Rh5SrAs2 (space group Immm, No. 71) | r²SCAN, at 300 K with vibrations | volume at 300 K with vibrations by r2SCAN 17.03 Å³ per atom
IrFe4 (space group I4/m, No. 87) | r²SCAN+rVV10 | net magnetic moment 2.39 μB/atom